According to DFT (r2SCAN), the monoclinic InGaTe3 (010) surface (Cc) (6.4 Å thick layer) has a computed minimum direct band gap of 1.013 eV.
At the HISS level, the monoclinic CdSiPAs (010) surface (Cc) (4.1 Å thick layer) shows a computed minimum direct band gap of 2.039 eV.
At the DFT-PBEsol level, the monoclinic BaCuBiSe3 (010) surface (P21/m) (6.2 Å thick layer) shows a computed minimum direct band gap of 0.904 eV.
At the hybrid DFT (HSE06) level, the monoclinic Pb4SnS2Se3 (010) surface (Cm) (4.2 Å thick layer) shows a computed minimum direct band gap of 2.034 eV.
According to HISS, the rhombohedral KCuCl2 (11-20) surface (R-3m) (9.7 Å thick layer) has a computed minimum direct band gap of 5.484 eV.
According to r2SCAN+rVV10+SOC, a sheet of WSTe (R3m) (2 layers) has a computed minimum direct band gap of 1.335 eV.
According to hybrid DFT (HSE06), the monoclinic MgGa2GeO6 (110) surface (C2/c) (12.9 Å thick layer) has a computed minimum direct band gap of 4.122 eV.
According to PBEsol+U, the rhombohedral SrNiF6 (11-20) surface (R-3m) (10.7 Å thick layer) has a computed minimum direct band gap of 1.304 eV.
According to HSE06@PBE, the chalcopyrite AgGaS2 (110) surface (I-42d) (4.0 Å thick layer) has a computed minimum direct band gap of 3.810 eV. Measurements on bulk AgGaS2 (I-42d) find a band gap of 2.73 eV (direct).
At the hybrid DFT (HSE06) level, a (010)-oriented slab of Ba2InPbP (slab thickness of about 10 Å, indexed in the ordered cell, In atoms nearest the surface replaced with Al) shows a computed minimum direct band gap of 0.557 eV.
According to hybrid DFT (HSE06), the rhombohedral LiAuH2 (11-20) surface (R-3m) (11.0 Å thick layer) (remark: doubtful: the k-points may have missed a band edge, or a crossing of bands) has a computed minimum direct band gap of 1.885 eV.
At the hybrid DFT (HSE06) level, the orthorhombic CaPtH4 (110) surface (Immm) (12.0 Å thick layer) shows a computed minimum direct band gap of 3.155 eV.
At the hybrid DFT (HSE06) level, the monoclinic SrHOBr (010) surface (C2/m) (8.5 Å thick layer) shows a computed minimum direct band gap of 5.493 eV.
At the HSEsol level, an atomically thin sheet of rhombohedral TiSnPtS6 (R3) (1-layer slab) shows a computed minimum direct band gap of 2.032 eV and a directionally averaged hole effective mass (harmonic mean) of 0.418 mₑ.
At the hybrid DFT (HSE06) level, the monoclinic Sr2In2O5 (100) surface (C2/m) (19.2 Å thick layer) shows a computed minimum direct band gap of 3.252 eV.
According to hybrid DFT (HSE06), the (100) surface of InGa4P2As3 (I-4m2) (4.0 Å film) has a computed minimum direct band gap of 2.183 eV.
At the r2SCAN+D3(BJ) level, an atomically thin sheet of monoclinic Mo2S3Te (P2/m) (1-layer slab) shows a computed minimum direct band gap of 1.592 eV.
At the GW (G0W0 from PBEsol) level, hexagonal LaH3O3 (P63/m) shows a computed minimum direct band gap of 5.355 eV.
At the HLE17 level, the tetragonal NaHgPS4 (100) surface (I-4) (15.9 Å thick layer) (remark: doubtful: the cells may differ in a second way, such as a distortion that only some of them made, so their differences needn't come from the stated change) shows a computed minimum direct band gap of 2.833 eV.
At the hybrid DFT (HSE06) level, the hexagonal Ca2Pd (10-10) surface (P-62m) (6.8 Å thick layer) (remark: doubtful: the gap is so narrow that the bands may be crossed or inverted) shows a computed minimum direct band gap of 0.144 eV.
According to hybrid DFT (HSE06), the monoclinic Ca2Ti3O8 (110) surface (C2/m) (10.4 Å thick layer) has a computed minimum direct band gap of 4.667 eV.
According to hybrid DFT (HSE06), the monoclinic In4PAs3 (010) surface (Cm) (4.3 Å thick layer) has a computed minimum direct band gap of 2.316 eV.
At the hybrid DFT (HSE06) level, the tetragonal LaBiO2Te (100) surface (I4mm) (6.1 Å thick layer) shows a computed minimum direct band gap of 0.708 eV.
According to hybrid DFT (HSE06), monoclinic Mg2Sn2GeO8 (C2/m) has a computed minimum direct band gap of 4.302 eV.
According to HISS+SOC, an atomically thin sheet of monoclinic Bi5SbS3Te6 (Cm) (1-layer slab) has a computed minimum direct band gap of 0.753 eV.
At the DFT (LDA) level, tetragonal Si7C (I-42m) shows a computed minimum direct band gap of 0.294 eV.
According to DFT-PBEsol, the tetragonal Cd2SSe (110) surface (I-42d) (4.2 Å thick layer) has a computed minimum direct band gap of 1.993 eV.
According to DFT-PBEsol, tetragonal K2MgGeS4 (I-42m) has a computed minimum direct band gap of 2.796 eV.
At the HSE12s+SOC level, the double perovskite Sr2LuBiO6 (010) surface (8.9 Å thick layer) shows a computed minimum direct band gap of 2.591 eV.
According to HSEsol, orthorhombic MoSeTe (Pnnm) has a computed minimum direct band gap of 1.349 eV.
At the GLLB-SC level, the L-Mg2NF (001) surface (7.5 Å thick layer) shows a computed minimum direct band gap of 4.818 eV.
At the TM level, an atomically thin sheet of rhombohedral Lu2CCl2 (R-3m) (2 layers thick) shows a computed minimum direct band gap of 1.052 eV.